Computed values

| compound | case | method | Ge–O distance of the newly created bond at the product geometry [Å] |
|---|---|---|---|
| (2×1) Ge(100) with one fluorine atom chemisorbed on each atom of the surface dimers | etch step (*Ge)2(*GeF)GeF + H2O(g) → (*Ge)2(*GeF)Ge(OH) + HF(g) (H2O replacing F), periodic slab with a lateral area of 1.28 nm² | r2SCAN+rVV10 | 1.77 |